Q: What does r2SCAN give for Mg4Mo6O15 (space group Fmm2)?
A: The net magnetic moment is 0.00 μB/atom.

Task: estimate the r²SCAN+U+rVV10 result for Al5Cu5GeO12 (space group Pm).
Answer: barrier to sliding 1.79 meV/Å² and barrier to sliding, at the harder gap if there are two 1.79 meV/Å²

Q: What does revTPSS give for Ge2PdTm5 (space group Cmcm)?
A: The formation energy is -0.81 eV/atom.

Task: estimate the r²SCAN+D4 result for the (0001) As2C12La3 surface (space group P-3m1).
Answer: work function 3.68 eV

Q: What does r2SCAN give for the (11-21) surface of GeSi (space group P-3m1)?
A: The surface energy is 1.32 J/m2.

Q: What does r²SCAN+rVV10 give for the (121) GaIn3Nb3Pt4Ta surface (space group I222) (remark: may be polar)?
A: The surface energy is 2.34 J/m2.

Task: estimate the r2SCAN result for the (21-31) surface of PbGe51 (space group R3) (remark: may be polar).
Answer: surface energy 1.14 J/m2

Task: estimate the HSE06 result for LiMgNaSe4Sn (space group P21).
Answer: computed band gap 2.78 eV

Q: What does r2SCAN give for AgCuI2 (space group I-42d)?
A: The bulk modulus is 36 GPa.

Task: estimate the r2SCAN result for Ti7Ir2C6 (space group P-3m1).
Answer: formation energy -0.85 eV/atom

Task: estimate the r2SCAN result for CoNi7 (space group P21/m).
Answer: volume 10.6 Å³/atom

Q: What does r2SCAN give for the (101) CsP2RbSn2 surface (space group P21/m)?
A: The surface energy is 0.20 J/m2.

Task: estimate the r2SCAN result for KLaNi4Si4 (space group P4/mmm).
Answer: formation energy -0.45 eV/atom

Q: What does r2SCAN give for Co2GaTa (space group Fm-3m)?
A: The root-mean-square Fermi velocity is 5.37 10⁵ m/s, the plasma frequency along a is 3.27 eV, the plasma frequency along b is 3.27 eV and the plasma frequency along c is 3.27 eV.

Task: estimate the r²SCAN+rVV10 result for monoclinic AsFeO4 (space group P21/c).
Answer: net magnetic moment 0.00 μB/atom

Q: What does r2SCAN give for Be17Ca12O29 (space group F-43m)?
A: The formation energy is -2.60 eV/atom.